DFT results

Calculations on an In atom (with a share of the trapped electrons; neighbours O at 2.15, 2.22, 2.32 and 2.33 Å; nearest metal In at 2.92 Å; 2.92 Å from the defect) at interstitial H (charge -1; as a hydroxyl; nearest metals In at 2.5 Å, In at 2.7 Å, Zn at 2.7 Å, In at 2.7 Å and In at 2.9 Å) in amorphous InGaZnO4 of low density (5.53 g/cm³) with HSE06 ΔSCF on r2SCAN geometries (remark: not checked against measurements; a learned potential made the glass; metals trap two of the electrons, and in HSE06 such forms are almost never as stable as charge +1; includes a lasting rearrangement of the glass; without the cell's charged background, about 0.2 eV higher per unit of positive charge) yield a core-level In 3d binding-energy shift (relative to its element's mean in the defect-free film) of -0.24 eV.